Within BEEF-vdW on rev-vdW-DF2 geometries, an ordered monolayer of the silanetriol C12H25F3O3Si (O-H* + R-Si(OH)3 → O-Si(OH)2R* + H2O, R = 12,12,12-trifluorododecyl) on SiO₂(101) (α-cristobalite, 4.9 single Si-OH/nm²) (4.9 molecules/nm², 2 per cell) (remark: not checked against measurements; the silanes aren't cross-linked) is found to have a SAM formation energy per molecule vs the unfunctionalized surface and gas-phase precursor (negative if exothermic) of -1.18 eV.

Within B2GP-PLYP-D3(BJ)//ωB97X-D3(BJ), gaseous NiF2 (name: nickel difluoride) (remark: not checked against measurements) is found to have a first vertical ionization energy of 12.56 eV and an AIE of 12.34 eV.